{"compound": "amorphous SiO2 surface carrying 4.1 × 10¹⁴ OH/cm²", "system": "band of the N-C stretch of CH2 bonded to C and N (mixed with the rock of CH3 bonded to C; C-C stretch of CH3 bonded to C; the lower in wavenumber of 2 such; one mode per cell) at the reacting site before the step (O)2Hf(NEtMe)2* + H2O → (O)2Hf(NEtMe)(OH)* + HNEtMe (earlier: Hf(NEtMe)4 binds at O-H and loses NEtMe as HNEtMe, then the grafted group loses NEtMe as HNEtMe to another O-H), cell covering 1.5 square nanometres", "method": "r2SCAN+rVV10", "remark": "such values missed their lab check in r2SCAN+rVV10; one small patch, and a learned potential made the glass", "ω_harm [cm^-1]": 890, "harmonic wavenumber after deuteration (H → D) [cm^-1]": 721}